Simulation summary

Compound  Space group  System  Theory  Remark  Result
IrNi5  C2/m  -  PBEsol+DMFT  -  maximum long-time d-shell magnetic moment in the paramagnetic phase 0.256 μ_B; largest instantaneous d-shell moment m<sub>inst</sub> 1.057 μ_B; effective mass enhancement 1.678
MnNi<sub>3</sub>Zn<sub>2</sub>  P4/mmm, no. 123  -  PBEsol+DMFT  -  maximum long-time d-shell magnetic moment in the paramagnetic phase 3.583 μ_B; largest instantaneous d-shell moment m<sub>inst</sub> 3.725 μ_B
epsilon-InSe  P-6m2, no. 187  Mo-on-Se substitution (site 1 of 2), sublattice concentration 1/16  PBEsol+DMFT  -  maximum long-time d-shell magnetic moment in the paramagnetic phase 3.707 μ_B; largest instantaneous d-shell moment m<sub>inst</sub> 3.867 μ_B
Mo2Co3Si4  Imm2  (010) surface, 5.8 Å film  PBEsol+DMFT  -  maximum long-time d-shell magnetic moment in the paramagnetic phase 0.211 μ_B; largest instantaneous d-shell moment m<sub>inst</sub> 1.838 μ_B; effective mass enhancement 1.205
B2 RuAl  -  Be-on-Ru substitution, sublattice concentration 1/16  PBEsol+DMFT  -  maximum long-time d-shell magnetic moment in the paramagnetic phase 0.123 μ_B; largest instantaneous d-shell moment m<sub>inst</sub> 1.393 μ_B
V<sub>3</sub>Ga<sub>2</sub>  -  film, in (100) orientation,, ca. 10 Å thick, outermost gallium exchanged for aluminum  PBEsol+DMFT  -  maximum long-time d-shell magnetic moment in the paramagnetic phase 0.770 μ_B; largest instantaneous d-shell moment m<sub>inst</sub> 2.174 μ_B; effective mass enhancement 1.491
FeCo<sub>3</sub>B<sub>4</sub>  Cm, no. 8  -  PBEsol+DMFT  -  maximum long-time d-shell magnetic moment in the paramagnetic phase 0.429 μ_B; largest instantaneous d-shell moment m<sub>inst</sub> 1.724 μ_B; effective mass enhancement 1.544
Ni<sub>4</sub>ZnO<sub>5</sub>  Immm, no. 71  -  PBEsol+DMFT  not the ground state  maximum long-time d-shell magnetic moment in the paramagnetic phase 1.889 μ_B; largest instantaneous d-shell moment m<sub>inst</sub> 1.916 μ_B